DFT results

We ran PET-MAD-S 1.6+D3(BJ) (machine-learned potential) on Hf<sub>3</sub>ZrS<sub>4</sub>Se<sub>4</sub> (space group Pm) and found that its volume is 24.0 Å³ per atom. When SnGeSi<sub>6</sub> (space group Cm) is calculated with PET-MAD-S 1.6 (machine-learned potential), the volume is 22.0 Å³ per atom.